Computed values

| Formula | Symmetry | Case | Functional | Remark | Result |
|---|---|---|---|---|---|
| tetragonal RuPt14Pd | P4/mmm, tetragonal | - | r2SCAN meta-GGA | - | electronic density of states near the Fermi level (within about 0.4 eV) 1.420 states/eV per atom |
| orthorhombic HfTiBi | Pnma, orthorhombic | - | r2SCAN meta-GGA | - | electronic density of states near the Fermi level (within about 0.4 eV) 0.732 states/eV per atom |
| Zr5Te6 | P-3m1 | Pb substituting for Zr (site 4 of 4), 1 in 15 | r2SCAN+SOC | doubtful: it includes the strain energy of another functional's geometry | ΔE_sub 2.64 eV |
| germanium dioxide | - | (001)-oriented film, with a thickness of about 10 Å | HSE06 hybrid DFT | - | ionisation energy 8.83 eV |
| trigonal ordered Cs0.5K0.5NaTe (10-10) | P-3m1, trigonal | 18.5 Å thick | HSE06 hybrid DFT | - | theoretical direct gap Eg,dir 1.997 eV |
| Nb2CSi | P63/mmc | Hf substituting for Nb, 1 in 16 | r2SCAN+SOC | - | electronic density of states near the Fermi level (within about 0.4 eV) 0.358 states/eV per atom |
| MnGa3 | P42/mnm | neutral Ga vacancy (2-fold site), 32-atom cell | PBEsol+DMFT | - | maximum long-time d-shell magnetic moment in the paramagnetic phase 0.755 μ_B; instantaneous d-shell moment (maximum over sites) 2.045 μ_B |
| trigonal Na2RuF6 | P-31m, trigonal | magnesium dopant on a sodium site, 1 out of 6 | r2SCAN meta-GGA | - | unit cell dimension a 5.339 Å; c lattice constant 4.552 Å; average distance from the dopant site to its 6 nearest neighbors 2.042 Å; per-atom volume change ΔV/V0 -4.473 % |
| orthorhombic ScTeI | Pmmn, orthorhombic | freestanding sheet, 1 ML | rVV10 | - | hole effective mass (harmonic mean over directions) 0.244 m₀ |
| tetragonal Zr5Ni3 | P-4m2, tetragonal | - | r2SCAN meta-GGA | - | theoretical density 7.377 g/cm^3; mean nearest-neighbor separation 2.641 Å; unit cell dimension a 5.277 Å; c lattice constant 5.110 Å; mean Ni–neighbor distance (2 nearest neighbors) 2.723 Å |
| tetragonal Sc5RuPd4 (110) | P4/mmm, tetragonal | 9.1 Å thick | PET-OMat-S (machine-learned potential) | - | surface energy σ 1.26 J m⁻² |
| tetragonal SrCuF4 | I4/mcm, tetragonal | - | HSE06 hybrid DFT | doubtful | theoretical widest DOS gap near the Fermi level EF 5.275 eV |
| BaRh2In | P63/mmc | - | HISS | - | electronic density of states near the Fermi level (within about 0.2 eV) 0.595 states/eV per atom |
| tetragonal ordered Sr0.5Ca0.5Mg2Ag4 | P4/mmm, tetragonal | - | r2SCAN meta-GGA | - | theoretical density 6.212 g/cm^3; mean nearest-neighbor separation 2.845 Å; unit cell dimension a 7.167 Å; c lattice constant 5.661 Å; mean Ca–neighbor distance (20 nearest neighbors) 3.529 Å; mean Sr–neighbor distance (20 nearest neighbors) 3.551 Å |
| monoclinic Ta10Nb | C2/m, monoclinic | - | DFT (PBEsol) | - | lowest optical-branch frequency at the BZ center (negative for an imaginary mode) 74.32 cm-1 |
| monoclinic Nb2S (100) | C2/m, monoclinic | 20.4 Å thick | HSE06 hybrid DFT | - | electronic density of states near the Fermi level (within about 0.2 eV) 0.412 states/eV per atom |
| tetragonal Mg2Sc2Ir4B | I4/mmm, tetragonal | tin dopant on a magnesium site, 1 out of 8 | AM05 | doubtful: it includes the strain energy of another functional's geometry | ΔE_sub 0.41 eV |
| trigonal CsPbTlBr6 (11-20) | P312, trigonal | 7.5 Å thick | HSEsol+SOC | - | electron affinity χ 4.51 eV |
| Mg4La2PtCu | Amm2 | (010) surface, 10.8 Å film | HSE06 hybrid DFT | doubtful: it includes the strain energy of another functional's geometry | surface energy σ 0.99 J m⁻² |
| MgHf2Ir3 | P4/mmm | (101) surface, 12.0 Å film | HSE06 hybrid DFT | - | theoretical Eg 0.00 eV |
| monoclinic ordered Ta0.25Nb0.75W2 | Cm, monoclinic | - | r2SCAN meta-GGA | - | speed of sound (shear waves, polycrystal) 2.740 km/s; Debye temperature from elastic constants 358.1 K |
| Rb5TlCl2Br4 | Cm | - | r2SCAN meta-GGA | - | electron band mass 0.65 m₀ |
| YFe4P12 | Im-3 | Se substituting for P, 8.33% Se | r2SCAN meta-GGA | doubtful: the average over energy may be far from the value at the Fermi level itself, and can even change the other way | electronic density of states near the Fermi level (within about 0.4 eV) 0.082 states/eV per atom |
| orthorhombic Ta2NbHfO8 | Pmmm, orthorhombic | - | DFT (PBEsol) | doubtful: the cell and its end members may not have kept one structure | mixing energy relative to Nb3HfO8 and Ta3HfO8 in the Pmmm structure -9.584 meV atom⁻¹ |